Compound & Space group & Case & Theory & Remark & Result \\
\hline
BH3 adsorbed on a bare NiAl(110) slab & - & not dissociated, surface concentration 1.08E14 cm-2 & RPBE & - & shortest bond from adsorbate B to surface Ni 2.17 Å \\
MoF6 + CH3 → MoF5 + CH3F (abstraction, gas phase) & - & - & transition-state theory with Eckart tunneling on PBE0-D3(BJ)//ωB97X-D3(BJ) & not checked against measurements & log10(k_∞/cm³ molecule⁻¹ s⁻¹) at 100 °C -12.4; log10(k_∞/cm³ molecule⁻¹ s⁻¹) at 200 °C -12.2; log10(k_∞/cm³ molecule⁻¹ s⁻¹) at 300 °C -12.1; log10(k_∞/cm³ molecule⁻¹ s⁻¹) at 400 °C -11.9 \\
reaction Ir(Me-amd)(CO)* → Ir(CO)* + Me-amd* on Ir(111) & - & Me-amd: N,N'-dimethylacetamidinate & optB88-vdW//rev-vdW-DF2 & the same calculation in rev-vdW-DF2 missed its lab check & reaction barrier measured from the adsorbed reactant 0.19 eV \\
H/diamond(111) (one H on each outermost C) & - & band of the bend of CH bonded to three C (mixed with the motion of the slab's own bonds; 8 modes per cell) at the reacting site after the step C-H* + MoO2Cl2 → C-MoO2Cl* + HCl, cell area 0.9 nm² & DFT-PBEsol & not checked against measurements; the product may have lower forms; rough, from few k-points & IR intensity per cell summed over both in-plane directions 21 km/mol \\
dissociation step *CCHCHC(C)CHC → *CCHCHCCHC + *C on the (0001) facet of Ru & - & - & harmonic transition-state theory on rev-vdW-DF2 & this method missed its lab check on barriers & log10 k_f(200 °C) in s⁻¹ 3.0; log10 k_f(300 °C) in s⁻¹ 4.8; log10 k_f(400 °C) in s⁻¹ 6.1; lg(k_rev/s⁻¹) at 300 °C, site-normalised, unit coverages 2.7 \\
MoO2Cl2 on an otherwise clean Ni(111) surface & - & not dissociated, surface concentration 1.20E14 cm-2 & rev-vdW-DF2 & at best metastable, as a reacted form is lower in r2SCAN+rVV10 & shortest bond from adsorbate Mo to surface Ni 2.40 Å \\
O-site N in amorphous In-Ga mixed oxide ([In]:[Ga] = 3:1) & - & O site with Ga–O = 2.01 Å and In–O = 2.07, 2.08, 2.28 Å before defect formation & HISS & a learned potential made the glass; not checked against measurements, and a related check on crystals missed; one site in one model & O vacancy filling energy relative to ½N2 (q = 0 empty, q = -1 filled, E_F at the CBM, negative if exothermic) 0.13 eV; O vacancy filling energy relative to ½N2 (q = +2 empty, q = -1 filled, E_F at the CBM, negative if exothermic) 0.21 eV \\
one In atom on free-standing monolayer 1H-MoS2 with one S vacancy in the top face, under 4% biaxial tensile strain & - & - & RPBE on r²SCAN+rVV10 geometries & not checked against measurements; assumes that the spin changes freely & ΔE‡ for downward passage through the sheet, relative to the landing site on the upper face 4.55 eV; out-of-plane diffusion barrier across the sheet from the bottom side, from the landing site 4.50 eV \\
AlCu & C2/m, monoclinic & point defect v_{Cu}, lattice parameter β = 125 deg & r²SCAN + transition-state theory with r²SCAN vibrations & this method missed its lab check on diffusion in compounds & lg D of the migrating defect in the [010] direction (b axis), D in cm² s⁻¹, 300 °C -14.1 \\
gas-phase ion-pair dissociation e⁻ + IrOBr4 → IrOBr3⁺ + Br⁻ + e⁻ & - & - & PBE0-D3(BJ)//ωB97X-D3(BJ) & not checked against measurements & thermodynamic threshold (T = 0 K) 7.15 eV \\
amorphous indium gallium zinc oxide with an atomic ratio of In:Ga:Zn = 10:1:1 & - & O atom (bonded to 3 In; 3.78 Å from the defect) at an O vacancy holding one H (charge -1; as H on metal; the missing O was bonded to 4 In; nearest metals In at 2.2 Å, In at 2.2 Å, In at 2.2 Å, In at 2.3 Å and In at 3.6 Å) & HSE06 on r²SCAN geometries & such values missed their lab check; a learned potential made the glass; it may ionize in a larger cell; metals trap two of the electrons, and in HSE06 such forms are almost never as stable as charge +1 & C_Q(¹⁷O) 4.54 MHz \\
first intermediate in the aqueous cleavage of the Al-N bond of Al(OH)2(H2O)-NHAl(OH)2(H2O) (a cluster model of AlN) by two HF & - & 3 further explicit waters, etchant at 1 mol/L, its parts already together, a path on which the metal first binds the new group; at this point: with the bond whole and a new group other than water on the metal & ωB97M-V/SMD//B3LYP-D4 & - & Wiberg bond index of the Al–N bond to the leaving group 0.44; charge of the central Al in Knizia's intrinsic atomic orbital scheme 1.54 e; IAO charge on the leaving N -1.06 e; Al–F Wiberg index for the newly created bond 0.54 \\
Si & Fd-3m & interstitial Ti at the Lomer edge dislocation, Burgers vector 1/2⟨110⟩, line along ⟨110⟩, glide plane (001), core structure: 5/7 ring, one defect per 15.4 Å of line & HSE06 on r²SCAN geometries & not checked against measurements; the crystal between the cell's cores is strongly sheared & equilibrium charge state q at the dislocation core for E_F = E_VBM + E_g/2 1 e; lowest-formation-energy charge state in the bulk crystal, E_F at midgap 1 e; +2/+1 charge-state transition energy at the dislocation core, referenced to the bulk valence band edge 0.37 eV; +1/0 charge-state transition energy at the dislocation core, referenced to the bulk valence band edge 0.60 eV; ε(+2/+1) − E_VBM in the bulk 0.14 eV; ε(+1/0) − E_VBM in the bulk 1.07 eV \\
hydrogenated amorphous SiCN with 39 atomic percent hydrogen (simulated as Si36N22C28H54) & - & reaction Si-N + HBr → Si-Br + H-N of one molecule with one Si-N bond, one representative bond, r = 1.76 Å, attacked atom Si (neighbors H ×1, N ×1, C ×2), leaving atom N (neighbors Si ×3, angles to the bond 106°/117°) & PBE0-D3(BJ) on r²SCAN+rVV10 geometries & the glass is a bond-switching model; the highest of 2 saddles & computed HOMO–LUMO gap of the transition-state cell at Γ 5.50 eV \\
Hf2Si2O5N2 glass & - & reaction Si-N + H2O → Si-OH + H-N of one molecule with one Si-N bond, cleavage of one typical 1.69 Å bond between the attacked Si (bonded to 2 O, 2 N) and N (bonded to 3 Si, at 120° and 151° to the cleaved bond) & rev-vdW-DF2 on r²SCAN+rVV10 geometries & barely checked against measurements; a learned potential made the glass; other bonds change too; probably about 0.2 eV too low, to judge by coupled cluster on molecules; the search is unsure in glasses with a metal; the attacked bond doesn't fully break & saddle-point energy (isolated molecule + pristine glass taken as zero) 1.43 eV \\
α-quartz SiO2 & P3221 & As on O's site, net spin 0 μB at charge +1 and 1 μB at charge 0 & HSE06 + one-dimensional multiphonon theory & the spin is unsure; a lower state was found; such values missed their lab check badly, and real capture can be far faster & direct NMP hole capture cross section, 300 K, charge state 0 6.4e-22 cm²; direct NMP hole capture cross section, 150 K, charge state 0 3.2e-22 cm²; direct NMP hole capture cross section, 450 K, charge state 0 1.6e-21 cm²; direct multiphonon hole capture coefficient at room temperature for the defect in charge state 0 3.7e-15 cm³/s; apparent activation energy E_σ for hole capture at charge 0, from the cross-section near 300 K 0.05 eV \\